Formula	Symmetry	Case	Method	Remark	Result	measured
InIrSr2O6	C2/m, No. 12	under biaxial strain of +0.75% in the (001) plane	r2SCAN	-	longest In bond length in the first coordination shell 2.146 angstrom; ε_⊥ (normal to the (001) plane) -0.853 %	-
CoBaF6	R-3m, No. 166	-	r2SCAN+rVV10	-	heat of formation -2.85 eV per atom	-
K2RbCsCl4	P2/m, No. 10	-	AM05	-	average volume per atom 36.1 Å3/atom	-
HgCd3S3Se	P4/mmm, No. 123	-	HSEsol	-	computed bandgap 0.00 eV	-
Sc2YLaO6	P4/mmm, No. 123	-	GW (G0W0 from HSE06)	-	computed bandgap 4.14 eV	-
SnBa6O8	Fm-3m, No. 225	under biaxial strain of +3% in the (001) plane	r2SCAN	-	average volume per atom 21.7 Å3/atom	-
Hf2PbSrO6	Imm2, No. 44	-	r2SCAN	-	absorption edge at α = 10 μm⁻¹ 4.479 eV; 589 nm reflectivity 15.19 %; index of refraction at 589 nm 2.278; optical extinction coefficient at a wavelength of 589 nm 0.000; index of refraction at 193 nm 2.623; optical extinction coefficient at a wavelength of 193 nm 1.322	-
CuIr2Zr2	C2/c, No. 15	-	HISS	doubtful: it relaxed to a cell whose proportions differ from the given one's by over 8%	computed bandgap 0.00 eV	-
Ti2TaC	Cmmm, No. 65	-	TASK	-	computed bandgap 0.00 eV	-
CuLa2Si2	C2/m, No. 12	-	PET-OMAD-S (machine-learned potential)	without LO-TO splitting	maximum zone-center phonon frequency (no LO-TO splitting) 390 cm-1	-
Ba4CuAgAu2O8	I4/mmm	-	vdW-DF	doubtful: the average over energy may be far from the value at the Fermi level itself, and can even change the other way	mean density of states in a window of roughly ±0.4 eV centred on E_F 0.715 states/eV per atom	-
Pb2ZrTiO6	Pmm2	+0.75% biaxial strain in the (001) plane	PBEsol	-	average volume per atom 13.6 Å3/atom	-
TaTiZr4N6	Amm2, No. 38	under biaxial strain of +1% in the (100) plane	PBEsol	-	average volume per atom 11.3 Å3/atom	-
tantalum ditelluride	Pa-3, No. 205	-	r2SCAN+rVV10	-	heat of formation 0.01 eV per atom	-
AgMn2Hf3	P4/mmm, No. 123	-	PBEsol	doubtful: two programs disagree under PBEsol	optical extinction coefficient at a wavelength of 193 nm 2.421	-
GaAlAu2Se4	I-4, No. 82	-	r2SCAN	-	median energy of optical excitations 3.683 eV	-
TiCo2Ga	Fm-3m	-	GAM	-	net magnetic moment μ 0.26 μB per atom	saturation moment per atom = 0.188 μB (at 4.2 or 5 K)
c-boron nitride	-	+2.4% shear deformation between [110] and [001]	HSE06+BSE	-	median energy of optical excitations 11.39 eV	-
titanium tritelluride	P4/mmm, No. 123	-	SCAN+rVV10	-	mean density of states in a window of roughly ±0.2 eV centred on E_F 0.459 states/eV per atom; spin polarization near the Fermi level 43.70 %; largest atomic spin magnetic moment 1.647 μB	-
Zn4P6N12S	I-43m, No. 217	uniaxial [111] strain of -4.5%, laterally clamped	r2SCAN	-	conduction-band effective mass 2.54 m_e	-
NiPtCo5Fe7	P4mm, No. 99	P = 5 GPa	PBEsol	-	average volume per atom 11.1 Å3/atom	-
Ga8N4As3Sb	P3m1	-	r2SCAN	-	589 nm reflectivity 22.18 %; index of refraction at 589 nm 2.741; optical extinction coefficient at a wavelength of 589 nm 0.307; index of refraction at 193 nm 1.853; optical extinction coefficient at a wavelength of 193 nm 2.542	-
CuAg3Co3Rh	P-4m2, No. 115	-	BEEF-vdW	-	mean density of states in a window of roughly ±0.2 eV centred on E_F 1.095 states/eV per atom; spin polarization near the Fermi level -69.63 %; largest atomic spin magnetic moment 1.795 μB	-
Ta3SBr7	Cm, No. 8	uniaxial [010] strain of +3%, laterally clamped	r2SCAN	-	computed lowest direct band-gap energy E_dir 0.867 eV	-